formula & case & functional & remark & result \\
\hline
a-HfO2 with each replaced O exchanged for 2 F, 5.0 per nm², starting from the bare surface & recoil ejection of HfF5 from the surface, kick along the outward normal to the group HfF5 as a whole with ligands that it shared with its neighbours, which has 1 Hf-F and 4 F-Hf bonds to the surface and whose Hf lies 1.87 Å below the highest atom, 1.19 nm² cell at 0 K & PBEsol on r2SCAN geometries & not checked against measurements; a learned potential made the glass & frozen-fragment dissociation energy for loss of neutral HfF5 12.07 eV \\
initially bare α-Al2O3(0001), then modified (added HF: 0.7 per nm²) & recoil ejection of F from the surface, kick along the outward normal to the F atom, which has 1 F-Al bond to the surface and is outermost, 1.37 nm² cell at 0 K & RPBE on r2SCAN geometries & not checked against measurements & frozen-geometry removal energy E_rem of neutral F 7.04 eV \\
HF-modified H:Si(100)-(2×1) (1.7 added HF/nm², originally one H per dimer atom) & recoil ejection of H from the surface, kick along the outward normal to the H atom, which has 1 H-Si bond to the surface and is outermost, 1.18 nm² cell at 0 K & RPBE on r2SCAN geometries & the same calculation in r2SCAN missed its lab check on differences between elements' cohesive energies & frozen-geometry removal energy E_rem of neutral H 3.34 eV \\